Simulation summary

When In0.5Al0.5N (alloy, wurtzite, P63mc) is measured, the optical gap is 2.56 eV (film, sputtered on sapphire, degenerate n-type 10^20-10^21 cm-3, Burstein-Moss shifted). According to DD-RSH-CAM, rhombohedral ordered In0.5Al0.5N [R3m, No. 160] has a theoretical band gap Eg of 2.11 eV. At the MN15-L level, InBiS2 [R3m] (remark: doubtful) shows an average electron effective mass of 0.40 mₑ. At the rev-vdW-DF2 level, hexagonal Hf2GeN [P63/mmc, No. 194] ((0001) in-plane biaxial strain of +2.4%) (remark: doubtful) shows a strain energy of 9.973 meV/atom. According to TM, MoPtAl2 [P4/mmm] has a volume per atom of 14.5 Å³ per atom. At the GW (G₀W₀@PBE) level, rhombohedral potassium niobate [R3m, No. 160] shows a theoretical band gap Eg of 3.67 eV. According to r²SCAN, moissanite-6H (silicon carbide) ((11-20)-plane biaxial strain: +3%, cell clamped out of plane) has an average nearest-neighbour interatomic distance of 1.911 angstrom, a minimum first-shell distance around Si of 1.910 angstrom and a longest Si–neighbour distance in the first coordination sphere of 1.947 angstrom. According to GGA-PBEsol, cubic Mo3Pb [Pm-3n, No. 223] has a Poisson's ratio νH in the Hill approximation of 0.319, an aggregate compressional wave velocity VP of 5.303 km/s, a transverse wave speed cT in a polycrystalline solid of 2.732 km/s and a θD from elastic constants of 355.8 K. According to r²SCAN, trigonal La2C [P-3m1, No. 164] (fixed Y2C cell) has a (ρλ)_ab of 50.12 10⁻¹⁶ Ω m² and a ρ0λ along c of 38.66 10⁻¹⁶ Ω m².